First-principles data

1. rhombohedral bismuth ferrite (space group No. 161), Hf at the Fe position, 1 out of 6: DFT (r2SCAN) calculated widest gap near the Fermi level 1.723 eV, calculated gap between filled and empty levels 0.000 eV
2. ZnMoO4 (space group P2/c), Sb substituting for Mo, 1 in 4: hybrid DFT (HSE06) calculated widest gap near the Fermi level 2.845 eV, calculated gap between filled and empty levels 0.433 eV, net spin moment of the cell 1 μB, largest spin moment on one atom 0.243 μB [measured: undoped ZnMoO4 (wolframite, P2/c): band gap = 3.22 eV]
3. Ba3OS2 (space group No. 164), neutral native S interstitial, 24-atom supercell: GW (G0W0 from r²SCAN) calculated widest gap near the Fermi level 3.395 eV, calculated gap between filled and empty levels 3.395 eV
4. Mg3Zn3S2Te4 (space group P1): LC-ωPBE calculated widest gap near the Fermi level 6.992 eV, calculated gap between filled and empty levels 6.992 eV
5. monazite-type lanthanum arsenate: DD-PBE0 calculated widest gap near the Fermi level 7.490 eV, calculated gap between filled and empty levels 7.490 eV
6. Zn7S2Se5 (space group No. 8), neutral vacancy on the Se sublattice (site 5 of 5), 42-atom supercell: B3LYP calculated widest gap near the Fermi level 2.693 eV, calculated gap between filled and empty levels 2.693 eV
7. Ga5BAs6 (space group P1), Si substituting for B, 1 in 4: r²SCAN+D4+SOC calculated widest gap near the Fermi level 0.298 eV, calculated gap between filled and empty levels 0.000 eV
8. orthorhombic silicon disulfide, C at the S position, 1 out of 24: DD-r²SCANH calculated widest gap near the Fermi level 3.733 eV, calculated gap between filled and empty levels 3.733 eV, net spin moment of the cell 2 μB, largest spin moment on one atom 0.847 μB